First-principles data

With GGA-PBEsol, we obtain for C2 Mo2 N1 Ta1 [P$\bar{3}$m1] (on the lattice of Hf2TaC2N) an avg. NN distance r$_{NN}$ of 2.230 Å and a mean bond length between the Mo site and its 6 nearest neighbours of 2.257 Å. With GGA-PBEsol, we obtain for Ag1 Cu1 Ru1 [P3m1] (on the lattice of AgCuAl) an avg. NN distance r$_{NN}$ of 2.594 Å and a mean bond length between the Ru site and its 12 nearest neighbours of 2.745 Å. With GGA-PBEsol, we obtain for Hf1 O4 Zr1 [I4$_1$/a] (on the lattice of ZrGeO4) an avg. NN distance r$_{NN}$ of 2.024 Å and a mean bond length between the Hf site and its 4 nearest neighbours of 2.021 Å. With GGA-PBEsol, we obtain for Mg1 O3 Zn2 [P3m1] (+1.5% uniaxial strain along [0001], other dimensions held) an avg. NN distance r$_{NN}$ of 1.978 Å, a shortest Mg nearest-neighbour distance of 1.970 Å and a longest center-to-vertex distance in the Mg coordination polyhedron of 1.992 Å.